Calculated properties

r²SCAN predicts that the substitutional-interstitial Ag-O pair (Ag on the Mo site) in cubic molybdenum (Im-3m) (supercell of 108 sites, d_pair = 2.11 Å, no host neighbors in common, CN(O–Mo) = 5) has a shortest O-Mo interatomic distance of 1.92 angstrom.